Calculated properties

Calculations on Ta6CoZnCu8O24 (R3, rhombohedral) with r2SCAN yield a formation energy of -2.0 eV per atom.

With r2SCAN, we obtain for ZnMg2Sb2 (P3m1, trigonal) a formation energy of -0.3 eV per atom.

Calculations on Ga2MgSe2S2 (R-3m, rhombohedral) with r2SCAN+rVV10 yield a formation energy of -1.0 eV per atom.

With HSE06, we obtain for InCaBaSbO6 (P21, monoclinic) a formation energy of -2.2 eV per atom.

With r2SCAN, we obtain for Zr4C3Cl2 (P-3m1, trigonal) a formation energy of -1.4 eV per atom.

Calculations on paramontroseite vanadium dioxide with r2SCAN yield a formation energy of -2.6 eV per atom. Experimentally, VO2 (monoclinic, P21/c) has a formation enthalpy of -2.466 eV/atom (298 K).

Calculations on MoO2H (Pmn21, orthorhombic) with r2SCAN+U yield a formation energy of -1.7 eV per atom.

With r2SCAN, we obtain for GaV2C MAX phase a formation energy of -0.6 eV per atom.

With r2SCAN, we obtain for Sn2Nb3Ta3 (R32, rhombohedral) a formation energy of -0.2 eV per atom.

With vdW-DF-cx, we obtain for niobium trisulfide (NbS3) (P21/m, monoclinic) a formation energy of -0.9 eV per atom.

With r2SCAN+rVV10, we obtain for Rb3TlNd4Te8 (R-3m) a formation energy of -1.6 eV per atom.

With r2SCAN, we obtain for silicon phosphide (SiP) (Cm, monoclinic) a formation energy of -0.1 eV per atom. In experiments on SiP (Cmc21), the formation enthalpy is -62 kJ/mol (298 K, relative to white phosphorus).

Calculations on Ir2Sn3 (P63/mmc) with r2SCAN yield a formation energy of -0.3 eV per atom.

With r2SCAN, we obtain for terbium metaborate (TbB3O6) (Pbcn, orthorhombic) a formation energy of -3.0 eV per atom.

Calculations on Zr6NbS8 (Fm-3m) with r2SCAN yield a formation energy of -1.6 eV per atom.

Calculations on Ta4NaK3O12 (R3m, rhombohedral) with r2SCAN yield a formation energy of -2.9 eV per atom.